When Pd3Si2S6 (R-3m, #166) is calculated with a learned potential, on a structure that the potential relaxed and DFT didn't, the volume of the MLFF-optimized structure without DFT optimization is 25.73 Å³/atom, the formation energy from a machine-learning potential on its own relaxed structure without DFT relaxation is -0.467 eV per atom and the ΔE_MLIP vs. competing phases (MLIP-relaxed, not DFT-relaxed) is 163 meV/atom.
When the (11-2) Th4CoPd14In surface (C2/m, #12) is calculated with DFT-r2SCAN, the surface formation energy is 1.44 J m⁻².
We ran HSE06+D3 on Be3Te8SeO16F12 (P1) and found that its net magnetization is 0.00 Bohr magnetons per atom.
When the (101) surface of FeO (P42/mmc) is calculated with DFT-r2SCAN, the surface formation energy is 0.62 J m⁻².
When TbFeC (P42/mmc, #131) is calculated with DFT-r2SCAN, the V/N is 16.1 Å³/atom.
When Mn3CSb (R-3m, #166) is calculated with DFT-r2SCAN, the V/N is 13.9 Å³/atom.
When BiRhRuO6 (P2/c, #13) is calculated with r2SCAN+rVV10, the net magnetization is 0.00 Bohr magnetons per atom.
When Heusler Co2MnSi is calculated with DFT-r2SCAN, the theoretical density is 7.66 g/cm^3, the energy relative to competing phases is -122 meV/atom, the cohesive energy Ec is 4.83 eV per atom and the DOS(EF) is 0.28 per eV per atom.